DFT results

1. Rb3BP2 [C2/c, no. 15], at a temperature of 300 K: r2SCAN+rVV10 lattice thermal conductivity (a) 0.84 W/(m K), lattice thermal conductivity (b) 0.57 W/(m K), lattice thermal conductivity (c) 0.82 W/(m K)
2. SbO(AsO4) [C2/c, no. 15], at a temperature of 600 K: r2SCAN lattice thermal conductivity (a) 3.6 W/(m K), lattice thermal conductivity (b) 3.4 W/(m K), lattice thermal conductivity (c) 5.0 W/(m K)
3. Yb2O2(CN2) [P-3m1, no. 164], at a temperature of 300 K: r2SCAN lattice thermal conductivity (a) 10 W/(m K), lattice thermal conductivity (b) 10 W/(m K), lattice thermal conductivity (c) 4.8 W/(m K)
4. Bi4SnTe7 (bismuth tin telluride) [P-3m1, no. 164], at a temperature of 300 K: r2SCAN+rVV10 lattice thermal conductivity (a) 1.6 W/(m K), lattice thermal conductivity (b) 1.6 W/(m K), lattice thermal conductivity (c) 0.57 W/(m K)
5. ZnIn2Te4 (zinc indium telluride) [I-4, no. 82], at a temperature of 600 K: r2SCAN+rVV10 lattice thermal conductivity (a) 1.7 W/(m K), lattice thermal conductivity (b) 1.7 W/(m K), lattice thermal conductivity (c) 1.6 W/(m K)
6. Th2PON [P3m1, no. 156], at a temperature of 600 K: r2SCAN lattice thermal conductivity (a) 7.0 W/(m K), lattice thermal conductivity (b) 7.0 W/(m K), lattice thermal conductivity (c) 5.9 W/(m K)
7. Co4MnS8 (cobalt manganese sulfide) [C2/m, no. 12], at a temperature of 600 K: r2SCAN (remark: metallic, and in good metals electrons carry most of the heat; the lattice part leaves out scattering by electrons, so may be too high) lattice thermal conductivity (a) 1.2 W/(m K), lattice thermal conductivity (b) 6.5 W/(m K), lattice thermal conductivity (c) 4.6 W/(m K)
8. SrZnCr2O8 (strontium zinc chromium oxide) [R-3, no. 148], at a temperature of 300 K: r2SCAN lattice thermal conductivity 1.3 W/(m K), isotopically pure lattice thermal conductivity 1.3 W/(m K), lattice thermal conductivity in 100 nm grains 1.2 W/(m K), lattice thermal diffusivity 0.51 mm²/s, isochoric heat capacity 2.45 MJ/(m³ K), heat capacity weighted anharmonic linewidth percent of frequency 6.1
9. CaMgGe2O6 [C2/c, no. 15], at a temperature of 600 K: r2SCAN lattice thermal conductivity (a) 2.0 W/(m K), lattice thermal conductivity (b) 1.8 W/(m K), lattice thermal conductivity (c) 2.9 W/(m K)
10. intermetallic MgZrPt2Bi2 [I-42d, no. 122], at a temperature of 300 K: r2SCAN (remark: metallic, and in good metals electrons carry most of the heat; the lattice part leaves out scattering by electrons, so may be too high) lattice thermal conductivity (a) 4.9 W/(m K), lattice thermal conductivity (b) 4.9 W/(m K), lattice thermal conductivity (c) 4.6 W/(m K)
11. Ca2SnBr6 (calcium tin bromide) [P-31m, no. 162], at a temperature of 300 K: r2SCAN+rVV10 lattice thermal conductivity (a) 1.2 W/(m K), lattice thermal conductivity (b) 1.2 W/(m K), lattice thermal conductivity (c) 0.40 W/(m K)
12. La4Ni3O8 (lanthanum nickel oxide) [I4/mmm, no. 139], at a temperature of 300 K: r2SCAN+U lattice thermal conductivity (a) 5.8 W/(m K), lattice thermal conductivity (b) 5.8 W/(m K), lattice thermal conductivity (c) 3.1 W/(m K)
13. LaSF [P4/nmm], at 600 K: r2SCAN lattice thermal conductivity (a) 2.4 W/(m K), lattice thermal conductivity (b) 2.4 W/(m K), lattice thermal conductivity (c) 2.2 W/(m K)
14. Ti2Pt2InSb (titanium platinum indium antimonide) [I-42d, no. 122], at a temperature of 600 K: r2SCAN lattice thermal conductivity (a) 6.6 W/(m K), lattice thermal conductivity (b) 6.6 W/(m K), lattice thermal conductivity (c) 6.3 W/(m K)
15. InGaIrO6 (indium gallium iridium oxide) [P-31c, no. 163], at a temperature of 300 K: r2SCAN lattice thermal conductivity 10 W/(m K), isotopically pure lattice thermal conductivity 10 W/(m K), lattice thermal conductivity in 100 nm grains 5.8 W/(m K), lattice thermal diffusivity 3.7 mm²/s, isochoric heat capacity 2.74 MJ/(m³ K), heat capacity weighted anharmonic linewidth percent of frequency 1.3
16. pseudocubic CdIn2Se4, at a temperature of 600 K: r2SCAN+rVV10 lattice thermal conductivity 1.9 W/(m K), isotopically pure lattice thermal conductivity 1.9 W/(m K), lattice thermal conductivity in 100 nm grains 1.4 W/(m K), lattice thermal diffusivity 1.3 mm²/s, isochoric heat capacity 1.43 MJ/(m³ K), heat capacity weighted anharmonic linewidth percent of frequency 2.7
17. Y2Se2S [Cmcm, no. 63], at a temperature of 600 K: r2SCAN lattice thermal conductivity 1.3 W/(m K), isotopically pure lattice thermal conductivity 1.3 W/(m K), lattice thermal conductivity in 100 nm grains 1.1 W/(m K), lattice thermal diffusivity 0.79 mm²/s, isochoric heat capacity 1.65 MJ/(m³ K), heat capacity weighted anharmonic linewidth percent of frequency 4.6
18. CuPtF6 (copper platinum fluoride) [Cc, no. 9], at a temperature of 300 K: r2SCAN lattice thermal conductivity (a) 3.0 W/(m K), lattice thermal conductivity (b) 3.0 W/(m K), lattice thermal conductivity (c) 2.9 W/(m K)
19. Cu2GaAlTe4 (copper gallium aluminum telluride) [I-42m, no. 121], at a temperature of 600 K: r2SCAN+rVV10 lattice thermal conductivity 5.4 W/(m K), isotopically pure lattice thermal conductivity 5.4 W/(m K), lattice thermal conductivity in 100 nm grains 2.9 W/(m K), lattice thermal diffusivity 3.5 mm²/s, isochoric heat capacity 1.52 MJ/(m³ K), heat capacity weighted anharmonic linewidth percent of frequency 2.9
20. SrCo3(PO4)3 [Imma, no. 74], at a temperature of 600 K: r2SCAN+U lattice thermal conductivity 2.3 W/(m K), isotopically pure lattice thermal conductivity 2.3 W/(m K), lattice thermal conductivity in 100 nm grains 1.9 W/(m K), lattice thermal diffusivity 0.75 mm²/s, isochoric heat capacity 3.07 MJ/(m³ K), heat capacity weighted anharmonic linewidth percent of frequency 3.5
21. RbTmS2 (rubidium thulium sulfide) [R-3m, no. 166], at a temperature of 300 K: r2SCAN+rVV10 lattice thermal conductivity 5.0 W/(m K), isotopically pure lattice thermal conductivity 5.1 W/(m K), lattice thermal conductivity in 100 nm grains 3.6 W/(m K), lattice thermal diffusivity 3.3 mm²/s, isochoric heat capacity 1.50 MJ/(m³ K), heat capacity weighted anharmonic linewidth percent of frequency 1.5
22. AgCuHgGeSe4 [I-4], at 300 K: r2SCAN+rVV10 lattice thermal conductivity 0.61 W/(m K), isotopically pure lattice thermal conductivity 0.62 W/(m K), lattice thermal conductivity in 100 nm grains 0.52 W/(m K), lattice thermal diffusivity 0.37 mm²/s, isochoric heat capacity 1.63 MJ/(m³ K), heat capacity weighted anharmonic linewidth percent of frequency 6.0
23. GaPSe2S2 [P1, no. 1], at a temperature of 600 K: r2SCAN+rVV10 lattice thermal conductivity 2.5 W/(m K), isotopically pure lattice thermal conductivity 2.5 W/(m K), lattice thermal conductivity in 100 nm grains 1.8 W/(m K), lattice thermal diffusivity 1.5 mm²/s, isochoric heat capacity 1.67 MJ/(m³ K), heat capacity weighted anharmonic linewidth percent of frequency 2.5
24. Zn3BeO4 (zinc beryllium oxide) [Pmn21, no. 31], at a temperature of 600 K: r2SCAN lattice thermal conductivity (a) 7.9 W/(m K), lattice thermal conductivity (b) 7.3 W/(m K), lattice thermal conductivity (c) 9.2 W/(m K)
25. AgCuPS4 [I-4], at 300 K: r2SCAN (remark: metallic, and in good metals electrons carry most of the heat; the lattice part leaves out scattering by electrons, so may be too high) lattice thermal conductivity 1.3 W/(m K), isotopically pure lattice thermal conductivity 1.3 W/(m K), lattice thermal conductivity in 100 nm grains 0.93 W/(m K), lattice thermal diffusivity 0.79 mm²/s, isochoric heat capacity 1.69 MJ/(m³ K), heat capacity weighted anharmonic linewidth percent of frequency 4.0
26. HfSeS [P21/m], at 600 K: r2SCAN+rVV10 lattice thermal conductivity 4.3 W/(m K), isotopically pure lattice thermal conductivity 4.3 W/(m K), lattice thermal conductivity in 100 nm grains 2.8 W/(m K), lattice thermal diffusivity 2.5 mm²/s, isochoric heat capacity 1.70 MJ/(m³ K), heat capacity weighted anharmonic linewidth percent of frequency 7.3
27. BaLa2CoS5 [I4/mcm], at 600 K: r2SCAN lattice thermal conductivity 0.86 W/(m K), isotopically pure lattice thermal conductivity 0.86 W/(m K), lattice thermal conductivity in 100 nm grains 0.76 W/(m K), lattice thermal diffusivity 0.51 mm²/s, isochoric heat capacity 1.69 MJ/(m³ K), heat capacity weighted anharmonic linewidth percent of frequency 6.9
28. Ca5SnTe6 (calcium tin telluride) [C2/m, no. 12], at a temperature of 300 K: r2SCAN+rVV10 lattice thermal conductivity 4.2 W/(m K), isotopically pure lattice thermal conductivity 4.3 W/(m K), lattice thermal conductivity in 100 nm grains 2.5 W/(m K), lattice thermal diffusivity 3.4 mm²/s, isochoric heat capacity 1.25 MJ/(m³ K), heat capacity weighted anharmonic linewidth percent of frequency 1.7
29. Sr6CdHf(BO3)6 [R-3, no. 148], at a temperature of 300 K: r2SCAN lattice thermal conductivity 1.6 W/(m K), isotopically pure lattice thermal conductivity 1.6 W/(m K), lattice thermal conductivity in 100 nm grains 1.3 W/(m K), lattice thermal diffusivity 0.69 mm²/s, isochoric heat capacity 2.26 MJ/(m³ K), heat capacity weighted anharmonic linewidth percent of frequency 3.7
30. CuGaSeS [I212121, no. 24], at a temperature of 600 K: r2SCAN lattice thermal conductivity 3.1 W/(m K), isotopically pure lattice thermal conductivity 3.1 W/(m K), lattice thermal conductivity in 100 nm grains 1.8 W/(m K), lattice thermal diffusivity 1.5 mm²/s, isochoric heat capacity 2.02 MJ/(m³ K), heat capacity weighted anharmonic linewidth percent of frequency 5.7
31. PbBi2CdO6 (lead bismuth cadmium oxide) [R3, no. 146], at a temperature of 300 K: r2SCAN lattice thermal conductivity 2.7 W/(m K), isotopically pure lattice thermal conductivity 2.7 W/(m K), lattice thermal conductivity in 100 nm grains 2.1 W/(m K), lattice thermal diffusivity 1.2 mm²/s, isochoric heat capacity 2.33 MJ/(m³ K), heat capacity weighted anharmonic linewidth percent of frequency 5.1
32. YVS3 (yttrium vanadium sulfide) [Pnma, no. 62], at a temperature of 600 K: r2SCAN lattice thermal conductivity 1.5 W/(m K), isotopically pure lattice thermal conductivity 1.5 W/(m K), lattice thermal conductivity in 100 nm grains 1.3 W/(m K), lattice thermal diffusivity 0.73 mm²/s, isochoric heat capacity 2.10 MJ/(m³ K), heat capacity weighted anharmonic linewidth percent of frequency 4.0